First-principles data

triclinic Ag2 Hg1 Se1 Si1 Te3 (P1) by r2SCAN meta-GGA -> calculated band gap 0.4 eV
monoclinic Cd1 Se6 Sn5 (C2/m) by r2SCAN meta-GGA (remark: doubtful: the gap is so narrow that the bands may be inverted) -> mean electron effective mass 0.21 electron masses
tetragonal Ni1 Ti3 (I4/mmm) by TM -> calculated band gap 0.0 eV
CrRu2MgZn (Pmmn) by optB86b-vdW -> density of states within about 0.4 eV of the Fermi level 0.840 states/eV per atom